Calculated properties

* substitutional Ti on an In site near the amorphous HfO$_{2}$/amorphous In$_{2}$O$_{3}$ interface, 3.0 Å from interface 1 on the amorphous In$_{2}$O$_{3}$ side: TASK (remark: one site in one model; the glass itself may hold the carrier; the same calculation in HSE06 missed its lab check) (+3/+1) charge transition level above the a-In$_{2}$O$_{3}$ VBM 0.53 eV